Calculated properties

- Hf3RhCo2 (space group P4/mmm), (101) surface, 11.9 Å film: SevenNet-l3i5 (machine-learned potential) γ_surf 1.5 J/m2
- Al₃InAs₃Sb (space group Amm2), neutral antisite indium on the antimony sublattice (InSb), 32-atom supercell, referenced to the pure elements: PET-OMat-S (machine-learned potential) formation energy E_f 2.1 eV
- Ga₈Co₄Y (space group I4/mmm), neutral hydrogen interstitial defect (Hᵢ), simulation box of 26 atoms: r²SCAN density of states within about 0.4 eV of the Fermi energy 0.591 states/eV per atom
- Al₄Pt₉Pd₃ (space group Amm2): EAM (force field) (remark: doubtful) average volume per atom 15 Å^3/atom
- SnTlTi₆C₂ (space group Fm3̄m): rSCAN density of states within about 0.4 eV of the Fermi energy 0.860 states/eV per atom
- Ti₂ZrHfMg₄O₁₂ (space group R3): N12 computed E_gap 3.4 eV
- AgIn4 (space group I4/m), (001) surface, 4.9 Å film: r2SCAN+SOC γ_surf 0.4 J/m2
- PbTe₃ (space group P4/nmm), chlorine replacing tellurium (ClTe) (next to 6 Te), substituted fraction x = 1/24: HSE06 (remark: doubtful: it includes the strain energy of another functional's geometry) ΔE_sub -0.5 eV
- Co₂BaGe₂ (space group I4/mmm), (100)-oriented surface, 7.9-Å-thick slab: PBEsol density of states within about 0.2 eV of the Fermi energy 0.830 states/eV per atom
- hafnium oxide (HfO₂) (space group P4₂/nmc), vanadium replacing hafnium, substituted fraction x = 1/16: r²SCAN (remark: doubtful: two programs disagree under PBEsol) ΔE_sub 3.8 eV
- Mo₂W₃TaN₆ (space group P3m1), neutral nitrogen vacancy (VN) (site 6 of 6), simulation box of 48 atoms: r²SCAN average nearest-neighbor outward relaxation at the defect site -0.154 Å, largest host-atom relaxation distance 0.179 Å
- Al₃Ga₅Te₃Se₅ (space group P3m1), iron replacing gallium (FeGa) (site 4 of 5), substituted fraction x = 1/15: HSE06+D3(BJ) computed ε(lowest unoccupied) − ε(highest occupied) 0.370 eV, total magnetic moment per cell 5 μB, maximum site-projected spin moment 3.775 μB